Relaxed structures from a DFT study of HCO adsorbed on Mo(321) precovered with 10.8 F per nm²

They can include metastable forms and reference structures, such as a clean host or a free molecule. Learned potentials proposed many of the starting structures, and made any amorphous part.

A slab (CF12HMo66O), relaxed in rev-vdW-DF2 with the first 30 atoms held:
81
Lattice="9.9571 0 0 -1.9914 11.1768 0 0 0 22.5" pbc="T T F"
Mo 0 0 6
Mo 7.966 1.863 6
Mo 5.974 3.726 6
Mo 3.983 5.588 6
Mo 1.991 7.451 6
Mo 0 9.314 6
Mo 2.987 0.532 6.841
Mo 0.996 2.395 6.841
Mo 8.961 4.258 6.841
Mo 6.97 6.121 6.841
Mo 4.978 7.983 6.841
Mo 2.987 9.846 6.841
Mo 5.974 1.065 7.683
Mo 3.983 2.927 7.683
Mo 1.991 4.79 7.683
Mo 0 6.653 7.683
Mo 7.966 8.516 7.683
Mo 5.974 10.379 7.683
Mo 8.961 1.597 8.525
Mo 6.97 3.46 8.525
Mo 4.978 5.322 8.525
Mo 2.987 7.185 8.525
Mo 0.996 9.048 8.525
Mo -0.996 10.911 8.525
Mo 3.983 0.266 9.366
Mo 1.991 2.129 9.366
Mo 0 3.992 9.366
Mo 7.966 5.854 9.366
Mo 5.974 7.717 9.366
Mo 3.983 9.58 9.366
Mo 6.989 0.818 10.205
Mo 4.994 2.691 10.204
Mo 2.995 4.537 10.173
Mo 1.011 6.397 10.214
Mo -0.976 8.253 10.22
Mo 6.982 10.127 10.209
Mo 0.026 1.329 11.097
Mo 8.002 3.19 11.085
Mo 5.997 5.068 11.072
Mo 4.028 6.9 11.09
Mo 2.042 8.762 11.102
Mo 0.051 10.619 11.078
Mo 5.001 0.009 11.836
Mo 2.986 1.871 11.841
Mo 5.007 9.341 11.848
Mo 1.005 3.737 11.888
Mo -0.981 5.579 11.886
Mo 6.998 7.455 11.877
Mo 7.957 0.475 12.75
Mo 5.933 2.324 12.687
Mo -0.036 7.868 12.738
Mo 7.947 9.779 12.75
Mo 3.996 4.179 12.818
Mo 1.991 6.012 12.75
Mo 1.075 1.161 13.444
Mo 3.014 8.632 13.547
Mo 1.036 10.479 13.53
Mo 8.834 2.946 13.64
Mo 6.965 4.8 13.595
Mo 5.054 6.824 13.612
Mo 3.992 1.513 14.332
Mo 2.069 3.469 14.328
Mo 0.035 5.325 14.325
Mo 3.975 10.881 14.34
Mo 7.981 7.214 14.355
Mo 5.972 9.017 14.379
F -0.904 10.566 14.631
F 8.012 1.279 14.722
C 4.998 4.316 14.689
F 3.09 6.866 14.669
F 1.095 8.698 14.652
O 5.581 5.495 15.11
F 0.352 2.152 15.162
F 7.92 3.87 15.292
H 5.035 3.6 15.531
F 1.296 4.672 15.828
F -0.731 6.508 15.84
F 5.161 0.799 15.892
F 3.048 2.482 15.897
F 7.25 8.394 15.881
F 5.111 10.073 15.903

A slab (CF12HMo66O), relaxed in rev-vdW-DF2 with the first 30 atoms held:
81
Lattice="9.9571 0 0 -1.9914 11.1768 0 0 0 22.5" pbc="T T F"
Mo 0 0 6
Mo 7.966 1.863 6
Mo 5.974 3.726 6
Mo 3.983 5.588 6
Mo 1.991 7.451 6
Mo 0 9.314 6
Mo 2.987 0.532 6.841
Mo 0.996 2.395 6.841
Mo 8.961 4.258 6.841
Mo 6.97 6.121 6.841
Mo 4.978 7.983 6.841
Mo 2.987 9.846 6.841
Mo 5.974 1.065 7.683
Mo 3.983 2.927 7.683
Mo 1.991 4.79 7.683
Mo 0 6.653 7.683
Mo 7.966 8.516 7.683
Mo 5.974 10.379 7.683
Mo 8.961 1.597 8.525
Mo 6.97 3.46 8.525
Mo 4.978 5.322 8.525
Mo 2.987 7.185 8.525
Mo 0.996 9.048 8.525
Mo -0.996 10.911 8.525
Mo 3.983 0.266 9.366
Mo 1.991 2.129 9.366
Mo 0 3.992 9.366
Mo 7.966 5.854 9.366
Mo 5.974 7.717 9.366
Mo 3.983 9.58 9.366
Mo 6.986 0.818 10.198
Mo 5.005 2.671 10.203
Mo 3.006 4.545 10.226
Mo 1.016 6.398 10.191
Mo -0.97 8.277 10.209
Mo 6.993 10.125 10.208
Mo 0.049 1.306 11.085
Mo 8.02 3.175 11.089
Mo 6.023 5.04 11.089
Mo 4.013 6.894 11.092
Mo 2.025 8.751 11.082
Mo 0.05 10.624 11.092
Mo -0.972 5.626 11.838
Mo 6.97 7.458 11.849
Mo 4.999 9.336 11.834
Mo 2.992 1.886 11.875
Mo 1.022 3.719 11.893
Mo 3.001 11.174 11.856
Mo 7.932 0.417 12.717
Mo 5.945 2.276 12.734
Mo 4.001 4.159 12.727
Mo -0.028 7.866 12.74
Mo 1.984 6.001 12.827
Mo 7.962 9.752 12.759
Mo 8.945 3.033 13.495
Mo 7.022 4.881 13.524
Mo 5 6.771 13.484
Mo 3.046 8.582 13.541
Mo 1.057 10.467 13.535
Mo 1.072 1.069 13.593
Mo 5.996 9.017 14.317
Mo 4.046 1.573 14.356
Mo 1.953 3.41 14.417
Mo -0.041 5.338 14.367
Mo 7.972 7.144 14.362
Mo 3.996 10.896 14.362
F 8.928 1.205 14.537
F 5.104 4.992 14.621
F 7.03 3.108 14.662
F 1.163 8.711 14.688
F -0.922 10.436 14.666
C 2.183 5.507 14.953
F 4.045 7.628 15.238
F 1.2 1.821 15.55
H 2.97 5.981 15.551
F 3.499 2.928 15.783
O 1.309 4.789 15.806
F 5.233 10.206 15.843
F 5.266 0.887 15.891
F -0.818 6.469 15.921
F 7.17 8.295 15.869

A slab (CF12HMo66O), relaxed in rev-vdW-DF2 with the first 30 atoms held:
81
Lattice="9.9571 0 0 -1.9914 11.1768 0 0 0 22.5" pbc="T T F"
Mo 0 0 6
Mo 7.966 1.863 6
Mo 5.974 3.726 6
Mo 3.983 5.588 6
Mo 1.991 7.451 6
Mo 0 9.314 6
Mo 2.987 0.532 6.841
Mo 0.996 2.395 6.841
Mo 8.961 4.258 6.841
Mo 6.97 6.121 6.841
Mo 4.978 7.983 6.841
Mo 2.987 9.846 6.841
Mo 5.974 1.065 7.683
Mo 3.983 2.927 7.683
Mo 1.991 4.79 7.683
Mo 0 6.653 7.683
Mo 7.966 8.516 7.683
Mo 5.974 10.379 7.683
Mo 8.961 1.597 8.525
Mo 6.97 3.46 8.525
Mo 4.978 5.322 8.525
Mo 2.987 7.185 8.525
Mo 0.996 9.048 8.525
Mo -0.996 10.911 8.525
Mo 3.983 0.266 9.366
Mo 1.991 2.129 9.366
Mo 0 3.992 9.366
Mo 7.966 5.854 9.366
Mo 5.974 7.717 9.366
Mo 3.983 9.58 9.366
Mo 6.996 0.814 10.209
Mo 4.992 2.687 10.215
Mo 3.006 4.543 10.176
Mo 1.014 6.4 10.213
Mo -0.973 8.253 10.215
Mo 6.987 10.127 10.2
Mo 0.037 1.322 11.101
Mo 8.011 3.174 11.09
Mo 6.02 5.038 11.105
Mo 4.022 6.894 11.083
Mo 2.038 8.756 11.09
Mo 0.046 10.623 11.087
Mo 4.998 0.017 11.835
Mo 3.007 1.873 11.829
Mo 4.999 9.326 11.845
Mo 1.021 3.751 11.868
Mo -0.97 5.577 11.893
Mo 6.996 7.462 11.857
Mo 7.946 0.407 12.741
Mo 5.955 2.233 12.734
Mo 1.996 6.02 12.736
Mo -0.02 7.855 12.748
Mo 7.951 9.725 12.718
Mo 4.008 4.158 12.823
Mo 1.007 1.145 13.504
Mo 3.013 8.638 13.528
Mo 1.016 10.473 13.521
Mo 6.899 4.857 13.575
Mo 5.041 6.821 13.594
Mo 9.063 3.013 13.665
Mo 2.058 3.449 14.325
Mo 3.923 1.478 14.357
Mo -0.033 5.274 14.372
Mo 7.984 7.159 14.359
Mo 5.988 9.027 14.375
Mo 3.97 10.841 14.365
F 9.052 1.143 14.647
F 7.054 2.965 14.566
F 3.065 6.865 14.629
F -0.903 10.544 14.636
C 4.89 4.439 14.712
F 1.081 8.704 14.654
O 5.542 5.553 15.166
H 4.938 3.673 15.512
F 9.212 3.685 15.633
F 1.547 4.835 15.732
F 5.152 0.801 15.891
F 3.006 2.478 15.922
F -0.765 6.503 15.88
F 7.223 8.35 15.877
F 5.179 10.163 15.9

A slab (CF12HMo66O), relaxed in rev-vdW-DF2 with the first 30 atoms held:
81
Lattice="9.9571 0 0 -1.9914 11.1768 0 0 0 22.5" pbc="T T F"
Mo 0 0 6
Mo 7.966 1.863 6
Mo 5.974 3.726 6
Mo 3.983 5.588 6
Mo 1.991 7.451 6
Mo 0 9.314 6
Mo 2.987 0.532 6.841
Mo 0.996 2.395 6.841
Mo 8.961 4.258 6.841
Mo 6.97 6.121 6.841
Mo 4.978 7.983 6.841
Mo 2.987 9.846 6.841
Mo 5.974 1.065 7.683
Mo 3.983 2.927 7.683
Mo 1.991 4.79 7.683
Mo 0 6.653 7.683
Mo 7.966 8.516 7.683
Mo 5.974 10.379 7.683
Mo 8.961 1.597 8.525
Mo 6.97 3.46 8.525
Mo 4.978 5.322 8.525
Mo 2.987 7.185 8.525
Mo 0.996 9.048 8.525
Mo -0.996 10.911 8.525
Mo 3.983 0.266 9.366
Mo 1.991 2.129 9.366
Mo 0 3.992 9.366
Mo 7.966 5.854 9.366
Mo 5.974 7.717 9.366
Mo 3.983 9.58 9.366
Mo 6.991 0.814 10.215
Mo 5.002 2.684 10.205
Mo 3 4.545 10.172
Mo 1.007 6.394 10.209
Mo -0.981 8.255 10.212
Mo 6.981 10.123 10.218
Mo 0.046 1.314 11.101
Mo 7.997 3.194 11.11
Mo 6.005 5.048 11.08
Mo 4.02 6.918 11.075
Mo 2.042 8.768 11.091
Mo 0.041 10.628 11.075
Mo 5 0.009 11.839
Mo 3.006 1.883 11.843
Mo 1.023 3.734 11.873
Mo -0.99 5.6 11.867
Mo 6.992 7.44 11.882
Mo 4.999 9.33 11.874
Mo 3.978 4.217 12.689
Mo 1.967 6.036 12.733
Mo -0.025 7.898 12.748
Mo 7.947 9.732 12.721
Mo 7.909 0.461 12.771
Mo 5.936 2.339 12.775
Mo 1.016 1.152 13.508
Mo 9.017 3.019 13.52
Mo 3.034 8.627 13.543
Mo 1.002 10.447 13.512
Mo 5.046 6.765 13.588
Mo 6.921 4.767 13.658
Mo 3.97 1.482 14.347
Mo 2.075 3.491 14.323
Mo 0.07 5.287 14.322
Mo 7.978 7.198 14.326
Mo 5.982 9.055 14.374
Mo 3.951 10.858 14.39
F 9.053 1.22 14.642
C 5.288 3.461 14.632
F 3.099 6.841 14.647
F 1.112 8.701 14.669
F -0.901 10.57 14.655
O 4.123 4.286 14.753
F 8.069 3.825 15.243
F 6.115 5.906 15.297
H 5.731 3.287 15.631
F -0.732 6.481 15.809
F 7.28 8.445 15.841
F 5.116 0.718 15.946
F 2.838 2.268 15.893
F 1.295 4.639 15.861
F 5.218 10.207 15.898

A slab (F12Mo66), relaxed in rev-vdW-DF2 with the first 30 atoms held:
78
Lattice="9.9571 0 0 -1.9914 11.1768 0 0 0 22.5" pbc="T T F"
Mo 0 0 6
Mo 7.966 1.863 6
Mo 5.974 3.726 6
Mo 3.983 5.588 6
Mo 1.991 7.451 6
Mo 0 9.314 6
Mo 2.987 0.532 6.841
Mo 0.996 2.395 6.841
Mo 8.961 4.258 6.841
Mo 6.97 6.121 6.841
Mo 4.978 7.983 6.841
Mo 2.987 9.846 6.841
Mo 5.974 1.065 7.683
Mo 3.983 2.927 7.683
Mo 1.991 4.79 7.683
Mo 0 6.653 7.683
Mo 7.966 8.516 7.683
Mo 5.974 10.379 7.683
Mo 8.961 1.597 8.525
Mo 6.97 3.46 8.525
Mo 4.978 5.322 8.525
Mo 2.987 7.185 8.525
Mo 0.996 9.048 8.525
Mo -0.996 10.911 8.525
Mo 3.983 0.266 9.366
Mo 1.991 2.129 9.366
Mo 0 3.992 9.366
Mo 7.966 5.854 9.366
Mo 5.974 7.717 9.366
Mo 3.983 9.58 9.366
Mo 6.997 0.813 10.202
Mo 5 2.679 10.197
Mo 3.003 4.535 10.195
Mo 1.014 6.401 10.217
Mo -0.979 8.257 10.225
Mo 6.99 10.126 10.218
Mo 6.007 5.056 11.032
Mo 0.034 1.324 11.11
Mo 8.003 3.178 11.088
Mo 4.021 6.909 11.074
Mo 2.04 8.771 11.107
Mo 0.048 10.625 11.095
Mo 5.002 0.018 11.847
Mo 2.985 1.875 11.854
Mo 0.99 3.737 11.887
Mo 8.956 5.574 11.891
Mo 6.984 7.463 11.864
Mo 5.006 9.331 11.861
Mo 5.921 2.356 12.664
Mo 3.984 4.2 12.731
Mo 1.973 6.018 12.741
Mo -0.047 7.868 12.736
Mo 7.963 0.464 12.753
Mo 7.926 9.771 12.794
Mo 1.092 1.192 13.478
Mo 6.957 4.888 13.509
Mo 5.009 6.664 13.469
Mo 1.052 10.475 13.532
Mo 8.825 2.943 13.642
Mo 3.02 8.644 13.556
Mo 4.038 1.592 14.346
Mo 2.124 3.499 14.317
Mo 0.044 5.324 14.325
Mo 3.985 10.895 14.34
Mo 7.937 7.158 14.384
Mo 5.958 8.986 14.376
F -0.896 10.577 14.638
F 8.007 1.255 14.72
F 3.179 6.905 14.711
F 1.081 8.691 14.653
F 0.337 2.168 15.186
F 7.665 3.832 15.201
F 1.322 4.695 15.815
F 5.19 0.838 15.886
F 3.217 2.663 15.894
F -0.773 6.455 15.861
F 7.153 8.282 15.916
F 5.128 10.069 15.895
